Task: estimate the GGA-PBEsol result for Hf<sub>2</sub>ZrV<sub>2</sub>O<sub>10</sub> (space group R3m).
Answer: ΔH<sub>f</sub> -2.97 eV atom⁻¹

Task: estimate the GGA-PBE result for TaNbC<sub>2</sub> (space group Fd-3m).
Answer: ΔH<sub>f</sub> -0.65 eV atom⁻¹

Task: estimate the MACE-MPA-0 (machine-learned potential) result for MnTiAsP (space group P3m1).
Answer: ΔH<sub>f</sub> -0.67 eV atom⁻¹

Task: estimate the r²SCAN result for KCu<sub>4</sub>Se<sub>3</sub> (space group P4/mmm).
Answer: ΔH<sub>f</sub> -0.46 eV atom⁻¹

Task: estimate the r²SCAN result for ScAl<sub>3</sub>N<sub>4</sub> (space group Cc) (remark: doubtful: it includes the strain energy of another functional's geometry).
Answer: ΔH<sub>f</sub> -1.61 eV atom⁻¹

Q: What does PW91 give for PdNi<sub>7</sub>Si<sub>8</sub> (space group Cm) (remark: doubtful: it includes the strain energy of another functional's geometry)?
A: The ΔH<sub>f</sub> is -0.46 eV atom⁻¹.

Q: What does GGA-PBEsol give for Ta<sub>2</sub>SiGe (space group Pmmm) (remark: doubtful: it includes the strain energy of another functional's geometry)?
A: The ΔH<sub>f</sub> is -0.19 eV atom⁻¹.

Q: What does GGA-PBEsol give for Sc<sub>3</sub>Ga<sub>3</sub>AlN<sub>7</sub> (space group Cm)?
A: The ΔH<sub>f</sub> is -1.11 eV atom⁻¹.

Task: estimate the GGA-PBEsol result for Sr<sub>2</sub>ScNbO<sub>6</sub> (space group I4/m).
Answer: ΔH<sub>f</sub> -3.23 eV atom⁻¹

Task: estimate the PET-OMat-S (machine-learned potential) result for Si<sub>3</sub>CGe<sub>2</sub> (space group I-4m2).
Answer: ΔH<sub>f</sub> 0.27 eV atom⁻¹

Q: What does GGA-PBEsol give for Ta<sub>2</sub>CrN<sub>3</sub> (space group P-6)?
A: The ΔH<sub>f</sub> is -0.96 eV atom⁻¹.

Task: estimate the PBE+U result for MgFe<sub>5</sub>O<sub>8</sub> (space group Imm2).
Answer: ΔH<sub>f</sub> -1.89 eV atom⁻¹